Relaxed structures from a DFT study of GaAlAs2 (P-4m2) with O on 6.25% of the As sites (1.4×10²¹ cm⁻³); ordered alloy, periodic array of neutral dopants, at the undoped r2SCAN lattice

They can include metastable forms, forms that only their symmetry keeps from distorting, and reference structures, such as a clean host or a free molecule. Many lattices were held, and may come from another functional.

A doped cell (8 Al, 15 As, 8 Ga and 1 O atoms, net moment 0.9 μB), relaxed in r2SCAN on the undoped crystal's lattice:
32
Lattice="0 8.0284 5.6691 8.0284 0 -5.6691 -8.0284 0 -5.6691" pbc="T T T"
O 0 1.907 -9.093
Al -1.635 1.987 -8.491
Al 1.635 1.987 -8.491
As -2.003 0.015 -7.064
As 2.003 0.015 -7.064
As -1.993 3.991 -7.081
As 1.993 3.991 -7.081
Ga -4.025 3.973 -5.678
Ga 0 4.036 -5.654
Ga 4.025 3.973 -5.678
Ga -4.007 0.03 -5.64
Ga 4.007 0.03 -5.64
As -4.219 2.008 -4.2
As 0 2.006 -4.243
As 4.219 2.008 -4.2
As 0 6.062 -4.202
Al -2.088 2.035 -2.889
Al 2.088 2.035 -2.889
Al -6.02 5.979 -2.846
Al 6.02 5.979 -2.846
Al -2.042 6.054 -2.818
Al 2.042 6.054 -2.818
As -2.056 0.017 -1.467
As 2.056 0.017 -1.467
As -2.024 4.017 -1.46
As 2.024 4.017 -1.46
Ga 0 3.913 -0.028
Ga 0 7.981 0.027
As 0 5.95 1.421
As -4.011 6.012 1.398
As 4.011 6.012 1.398
Ga 0 7.803 5.45

A doped cell (Al8Ga8As15O, net moment 0.9 μB), relaxed in r2SCAN on the undoped crystal's lattice:
{"group": "Fmm2", "cell": {"a": 16.057, "b": 16.057, "c": 11.338}, "sites": [["Al", "8c", 0, 0.1019, 0.6235], ["Al", "8c", 0, 0.1305, 0.1302], ["Al", "16e", 0.2474, 0.1256, 0.6247], ["As", "4a", 0, 0, 0.2491], ["As", "8b", 0.25, 0.25, 0.251], ["As", "8c", 0, 0.2369, 0.7459], ["As", "8d", 0.2447, 0, 0.7486], ["As", "16e", 0.1238, 0.1244, 0.4984], ["As", "16e", 0.1245, 0.1271, 0.0045], ["Ga", "8d", 0.1246, 0, 0.885], ["Ga", "8d", 0.1278, 0, 0.3729], ["Ga", "16e", 0.1231, 0.2497, 0.8741], ["O", "4a", 0, 0, 0.6776]]}
